DFT results

Ga1 Li4 S8 Sb1 Zn2 (P1) by DFT-HSE06 → calculated Eg (direct) 2.56 eV
rhombohedral LaAlO3 (R-3c) by DFT-r2SCAN → stabilisation energy of the self-trapped hole relative to the delocalised hole 0.36 eV, STH level depth 1.24 eV
Al3 C2 La1 Mg1 N2 (C2/m) by DFT-r2SCAN → magnetic moment 0.0 Bohr magnetons per atom
Be3 N3 Sc1 (P6₃/mmc), compare: mixture by PBEsol against the same mixture relaxed again → E(compound) − E(competing-phase mixture) in PBEsol 74 meV atom⁻¹